First-principles data

Calculations on S-site As in Cu2ZnSiS2Te2 in Fmm2, #42 (1 in 8) with PET-OMat-S (machine-learned potential) yield a substitution energy of 0.93 eV.
Calculations on a neutral Li antisite on the Se site (3-fold site) in Cs2Li2ThSe4 in C2/m, #12 (27-atom cell) with DD-r2SCANH yield a calculated gap between filled and empty levels of 1.535 eV, a net spin moment of the cell of 1 μB and a largest spin moment on one atom of 0.272 μB.